Formula & Space group & System & Theory & Remark & ε(0/-1) − E$_{VBM}$ at +2% (001) biaxial strain, lowest-energy orientation [eV] \\
\hline
zinc blende GaP & F-43m & magnesium-for-gallium substitution next to a cadmium-for-gallium substitution, in its lowest form at each charge & HSE06 & a doubtful electronic state; a charge isn't stable at this strain; not checked against measurements & -0.040 \\